DFT results

At the mBEEF level, LuAlWO$_{6}$ [No. 149] shows a cell volume per atom of 11 Å³ per atom.